{"compound": "near-interface C interstitial in nitrided SiO₂/4H-SiC on the polar faces", "system": "2.2 Å into the amorphous SiO2 from interface 2, the C face, (000-1), of 4H-SiC against nitrided SiO2, bonded to 1 O + 1 Si at charge +2, bonded to 1 O + 2 Si at charge -2", "method": "HSE", "remark": "one site in one model; one charge is only metastable; includes a wider rearrangement of the stack; its rebonding leaves an atom further out short of a bond; the defect moves or rebonds away from this site; not converged with the cell's size; this method missed its lab check", "transition level above valence band of 4H-SiC (0/-1) [eV]": 3.35, "transition level below conduction band of 4H-SiC (0/-1) [eV]": -0.22, "transition level above valence band of amorphous SiO2 (0/-1) [eV]": 5.64, "transition level below conduction band of amorphous SiO2 (0/-1) [eV]": 1.83, "transition level above valence band of 4H-SiC (0/-2) [eV]": 3.26, "transition level below conduction band of 4H-SiC (0/-2) [eV]": -0.13}